Calculated properties

Calculations on wurtzite copper(I) iodide (No. 186) with r2SCAN yield a powder SHG coefficient of 2.88 pm/V, a max. d_SHG (all polarizations parallel) of 3.30 pm/V and a Miller's rule coefficient Δ of 0.028 pm/V. With r2SCAN, we obtain for Hf3SiO8 (No. 215) a powder SHG coefficient of 2.30 pm/V, a max. d_SHG (all polarizations parallel) of 3.14 pm/V, a n of 2.10 and a Miller's rule coefficient Δ of 0.058 pm/V.